DFT results

Crystal	Case	Theory	Remark	Initial-state O 1s binding-energy shift (relative to its element's mean in the defect-free film) [eV]	Initial-state O 1s binding-energy shift (relative to the same atom without the defect) [eV]
amorphous 2:2:1 indium-gallium-zinc oxide	O atom (of a hydroxyl; neighbours Zn at 1.99 Å (which has 4 O), In at 2.26 Å (6 O), In at 2.47 Å (4 O); H at 0.969 Å; 0.97 Å from the defect) at interstitial H (charge -1; as a hydroxyl; nearest metals Zn at 2.2 Å, In at 2.5 Å, In at 2.6 Å, Ga at 2.7 Å and Zn at 2.7 Å)	r2SCAN meta-GGA	not checked against measurements; a learned potential made the glass; metals trap two of the electrons, and in HSE06 such forms are almost never as stable as charge +1; includes a lasting rearrangement of the glass; without the cell's charged background, about 0.2 eV higher per unit of positive charge; with the core hole its sign may differ	1.25	1.69